Simulation summary

formula; system; theory; remark; calculated harmonic O-H stretch frequency [cm-1]; oxygen–hydrogen bond length [Å]; Bader charge of H [e]
interstitial H in amorphous In-Ga-Zn oxide (In:Ga:Zn = 3:2:1); charge -1, as a hydroxyl whose O is bonded to Ga at 1.82 Å, In at 2.20 Å, with the next O 1.95 Å from H; DFT-r2SCAN; "a learned potential made the glass; this method's wavenumbers just missed their lab check"; 3456; 0.979; 0.62
interstitial hydrogen in amorphous indium zinc oxide (In:Zn = 1:1); -1 charge state, OH with O bonded to In×3 (2.25/2.31/2.50 Å), d(H···O) = 2.19 Å to the next O; DFT-r2SCAN; "a learned potential made the glass; this method's wavenumbers just missed their lab check"; 3607; 0.973; 0.56
interstitial H in amorphous InGaZnO4 (cooled at 3 K/ps); charge -1, as a hydroxyl whose O is bonded to Ga at 1.90 Å, Zn at 2.03 Å, Zn at 2.15 Å, with the next O 1.54 Å from H; DFT-r2SCAN; "a learned potential made the glass; this method's wavenumbers just missed their lab check"; 2582; 1.022; 0.61